Simulation summary

r2SCAN gives Ga1 Li1 Pt1 Ti1 in No. 215 a power reflection coefficient at 589 nm of 48.42 %, an index of refraction at 589 nm of 3.621, an optical constant k at λ = 589 nm of 2.594, an index of refraction at 193 nm of 1.449 and an optical constant k at λ = 193 nm of 2.394.
r2SCAN predicts that Fe1 Ga1 Y1 in No. 129 has a power reflection coefficient at 589 nm of 48.47 %, an index of refraction at 589 nm of 2.586, an index of refraction at 193 nm of 1.564 and an optical constant k at λ = 193 nm of 1.903.
r2SCAN gives BaAg2PbSSe3 in Cm (on the lattice of BaAg2GeSSe3) a power reflection coefficient at 589 nm of 18.23 %, an index of refraction at 589 nm of 2.260, an optical constant k at λ = 589 nm of 0.653, an index of refraction at 193 nm of 1.748 and an optical constant k at λ = 193 nm of 1.794.
PBEsol gives TaMoN in P4/nmm (+2% uniaxial strain along [001], other dimensions held) a power reflection coefficient at 589 nm of 46.76 %, an index of refraction at 589 nm of 3.415, an optical constant k at λ = 589 nm of 2.483, an index of refraction at 193 nm of 1.411 and an optical constant k at λ = 193 nm of 2.253.
PBEsol predicts that Bi1 Ca2 O6 Pb1 in No. 146 has a power reflection coefficient at 589 nm of 22.00 %, an index of refraction at 193 nm of 2.534 and an optical constant k at λ = 193 nm of 1.192.
PBEsol gives Pt1 S1 Sb1 in No. 198 a power reflection coefficient at 589 nm of 42.33 %, an index of refraction at 589 nm of 3.622, an optical constant k at λ = 589 nm of 1.939, an index of refraction at 193 nm of 1.879 and an optical constant k at λ = 193 nm of 2.343.
SCAN gives Al1 Co1 Pt1 Ti1 in No. 216 a power reflection coefficient at 589 nm of 48.54 %, an index of refraction at 589 nm of 4.847, an optical constant k at λ = 589 nm of 1.868, an index of refraction at 193 nm of 2.256 and an optical constant k at λ = 193 nm of 2.568.
r2SCAN predicts that Ge1 Nb7 in No. 139 has a power reflection coefficient at 589 nm of 62.30 %, an index of refraction at 589 nm of 2.692, an optical constant k at λ = 589 nm of 3.864, an index of refraction at 193 nm of 1.096 and an optical constant k at λ = 193 nm of 2.915.
r2SCAN predicts that Ge4 S1 Se1 Te2 in No. 121 has a power reflection coefficient at 589 nm of 43.74 %, an index of refraction at 589 nm of 2.918, an optical constant k at λ = 589 nm of 2.323, an index of refraction at 193 nm of 1.130 and an optical constant k at λ = 193 nm of 2.041.
MS-PBEl gives Hf4C2AsS in P-6m2 a power reflection coefficient at 589 nm of 45.72 %, an index of refraction at 589 nm of 2.914, an optical constant k at λ = 589 nm of 2.481, an index of refraction at 193 nm of 2.323 and an optical constant k at λ = 193 nm of 1.902.
r2SCAN+D3(BJ) gives Al1 Ni5 Se2 in No. 139 (+2.25% biaxial strain in the (001) plane) a power reflection coefficient at 589 nm of 56.27 %, an index of refraction at 589 nm of 2.762, an optical constant k at λ = 589 nm of 3.334, an index of refraction at 193 nm of 1.709 and an optical constant k at λ = 193 nm of 1.523.
PBEsol predicts that As1 La1 N1 Ni2 in No. 63 (+1.5% shear strain between [001] and [010]) has a power reflection coefficient at 589 nm of 44.10 %, an index of refraction at 589 nm of 2.534, an optical constant k at λ = 589 nm of 2.375, an index of refraction at 193 nm of 2.179 and an optical constant k at λ = 193 nm of 1.566.
LDA gives B2 TiRu in Pm-3m (+4.5% shear strain between [110] and [001]) a power reflection coefficient at 589 nm of 62.26 %, an index of refraction at 589 nm of 5.724, an optical constant k at λ = 589 nm of 3.931, an index of refraction at 193 nm of 0.764 and an optical constant k at λ = 193 nm of 2.782.
LDA predicts that Mo5 Ta2 in No. 166 has a power reflection coefficient at 589 nm of 60.38 %, an index of refraction at 589 nm of 3.832, an optical constant k at λ = 589 nm of 3.917, an index of refraction at 193 nm of 0.962 and an optical constant k at λ = 193 nm of 2.966.
r2SCAN predicts that AgSc2CSn in P4/mmm has a power reflection coefficient at 589 nm of 43.39 %, an index of refraction at 589 nm of 2.991, an optical constant k at λ = 589 nm of 2.282, an index of refraction at 193 nm of 1.405 and an optical constant k at λ = 193 nm of 1.773.
r2SCAN predicts that Mo1 O6 Ti1 V2 in No. 146 (remark: doubtful) has a power reflection coefficient at 589 nm of 39.09 %, an index of refraction at 589 nm of 2.715, an optical constant k at λ = 589 nm of 2.007, an index of refraction at 193 nm of 2.193 and an optical constant k at λ = 193 nm of 0.913.
r2SCAN gives D022 NbPd3 (-1.2% biaxial strain in the (001) plane) a power reflection coefficient at 589 nm of 54.45 %, an index of refraction at 589 nm of 4.737, an optical constant k at λ = 589 nm of 2.948, an index of refraction at 193 nm of 0.937 and an optical constant k at λ = 193 nm of 2.295.
r2SCAN predicts that In2 O4 Si1 Zn1 in No. 12 (+1.5% biaxial strain in the (001) plane) has a power reflection coefficient at 589 nm of 40.40 %, an index of refraction at 589 nm of 2.899, an optical constant k at λ = 589 nm of 2.062, an index of refraction at 193 nm of 1.540 and an optical constant k at λ = 193 nm of 0.907.
r2SCAN+rVV10 gives Bi1 Hg3 I3 in No. 6 a power reflection coefficient at 589 nm of 30.79 %, an index of refraction at 589 nm of 3.154, an optical constant k at λ = 589 nm of 0.986, an index of refraction at 193 nm of 1.601 and an optical constant k at λ = 193 nm of 1.632.
LAK predicts that Ag1 Co2 Nb1 in No. 221 has a power reflection coefficient at 589 nm of 56.52 %, an index of refraction at 589 nm of 3.977, an optical constant k at λ = 589 nm of 3.437, an index of refraction at 193 nm of 1.074 and an optical constant k at λ = 193 nm of 2.066.
r2SCAN predicts that C3 Si1 Zr8 in No. 166 has a power reflection coefficient at 589 nm of 46.13 %, an index of refraction at 589 nm of 2.434, an optical constant k at λ = 589 nm of 2.506, an index of refraction at 193 nm of 1.780 and an optical constant k at λ = 193 nm of 1.955.
PBEsol gives C2 Cr4 Ga1 Ni1 in No. 187 (+1.5% uniaxial strain along [11-20]) a power reflection coefficient at 589 nm of 60.66 %, an index of refraction at 589 nm of 3.284, an index of refraction at 193 nm of 1.615 and an optical constant k at λ = 193 nm of 2.860.
r2SCAN predicts that CuAu-type NbIr (+2% uniaxial strain along [001], other dimensions held) has a power reflection coefficient at 589 nm of 56.32 %, an optical constant k at λ = 589 nm of 3.286, an index of refraction at 193 nm of 1.225 and an optical constant k at λ = 193 nm of 2.764.
r2SCAN gives Al1 O3 Ti1 in No. 62 (+1.5% biaxial strain in the (001) plane) a power reflection coefficient at 589 nm of 9.906 %, an index of refraction at 589 nm of 1.915, an optical constant k at λ = 589 nm of 0.066, an index of refraction at 193 nm of 2.420 and an optical constant k at λ = 193 nm of 1.226.